Calculated properties

PET-OMat-S (machine-learned potential) predicts that an I atom occupying a Te lattice site in tetradymite-type Sb2SeTe2 (substitution level 1/14) (remark: doubtful: it includes the strain energy of another functional's geometry) has a substitutional energy of -0.13 eV. LDA predicts that an O atom occupying a C lattice site in rock-salt hafnium monocarbide (substitution level 1/16) (remark: doubtful: it includes the strain energy of another functional's geometry) has a substitutional energy of -4.98 eV. SevenNet-l3i5 (machine-learned potential) gives a S atom occupying a N lattice site in rhombohedral ScGaN2 in R-3m (substitution level 1/14) a substitutional energy of 0.83 eV. r²SCAN+D3(BJ) predicts that a Ga atom occupying a Ti lattice site in a sheet of ZrTiP2Cl2 (substitution level 1/6) (remark: doubtful: it includes the strain energy of another functional's geometry) has a substitutional energy of 2.20 eV. MACE-MPA-0 (machine-learned potential) gives a Ge atom occupying an Al lattice site in rhombohedral MgAl in R-3m (substitution level 1/16) a substitutional energy of -0.15 eV. r²SCAN gives a N atom occupying a C lattice site in rhombohedral HfWCGe in R3m (substitution level 1/7) a substitutional energy of -0.40 eV. GGA-PBEsol predicts that a Ga atom occupying a Ge lattice site (site 4 of 6) in triclinic Ge6STe5 in P1 (substitution level 1/12) has a substitutional energy of -0.15 eV. PET-MAD-S 1.6 (machine-learned potential) predicts that a Ta atom occupying a Nb lattice site in rhombohedral perovskite potassium niobium oxide (substitution level 1/7) has a substitutional energy of -0.75 eV. r²SCAN gives In substituting for Bi in tetragonal scheelite BiVO4 in I41/a (1 in 4) a substitutional energy of -0.46 eV. LDA gives an Al atom occupying a Si lattice site (site 2 of 2) in trigonal SnSi2Ge3 in P3m1 (substitution level 1/8) a substitutional energy of 0.00 eV. revPBE predicts that a P atom occupying a Te lattice site (3-fold site) in triclinic Sb4Se3Te3 in P-1 (substitution level 1/9) (remark: doubtful: it includes the strain energy of another functional's geometry) has a substitutional energy of 1.11 eV. PBE+D3(BJ) gives Cd substituting for Al in CuAlTe2 in I-42d (1 in 8) a substitutional energy of 0.51 eV. LDA gives a Ba atom occupying a K lattice site (10-fold site) in rhombohedral K4CdAs2 in R-3m (substitution level 1/16) (remark: doubtful: it includes the strain energy of another functional's geometry) a substitutional energy of -0.38 eV. vdW-DF-cx gives a Sn atom occupying a Bi lattice site in a sheet of BiSbS3 (substitution level 1/4) (remark: doubtful: it includes the strain energy of another functional's geometry) a substitutional energy of 0.15 eV. GGA-PBE predicts that Ga substituting for Sn in MgCu4Sn in F-43m (1 in 4) has a substitutional energy of 0.20 eV. revPBE gives a Se atom occupying a P lattice site (next to 3 Ag and 6 Ca) in trigonal Ca3Ag3P2Bi in P3 (substitution level 1/6) (remark: doubtful: it includes the strain energy of another functional's geometry) a substitutional energy of -0.19 eV. LDA predicts that a Bi atom occupying a Ge lattice site (site 3 of 3) in rhombohedral SnSi6Ge7 in R3 (substitution level 1/21) (remark: doubtful: it includes the strain energy of another functional's geometry) has a substitutional energy of 1.59 eV. GGA-PBE gives a P atom occupying a Si lattice site in cubic Si4C3Ge in P-43m (substitution level 1/32) (remark: doubtful) a substitutional energy of 0.35 eV. GGA-PBEsol predicts that C substituting for N (site 2 of 3) in In3GaN3As in Cm (under +1% of biaxial strain in the (11-20) plane (on the ordered crystal's own axes), 1 in 12) (remark: doubtful) has a substitutional energy of 1.85 eV. PBE+D3(BJ) gives a Bi atom occupying a Se lattice site in monoclinic Re2S3Se in Pm (substitution level 1/4) a substitutional energy of 0.61 eV. LDA predicts that an Ir atom occupying a Pt lattice site in α-diplatinum silicide (substitution level 1/16) (remark: doubtful: it includes the strain energy of another functional's geometry) has a substitutional energy of 0.15 eV. PET-OMat-S (machine-learned potential) predicts that S substituting for Te in MnTe in Cmcm (1 in 16) (remark: doubtful) has a substitutional energy of -0.44 eV. rVV10 gives a Bi atom occupying a Te lattice site (next to 3 Pt) in trigonal HfPtSe2Te2 in P3m1 (substitution level 1/8) a substitutional energy of 0.47 eV. LDA gives an I atom occupying a S lattice site (next to 1 Mo and 2 W) in orthorhombic TaWMo2S8 in Pmm2 (substitution level 1/16) (remark: doubtful: it includes the strain energy of another functional's geometry) a substitutional energy of 1.22 eV.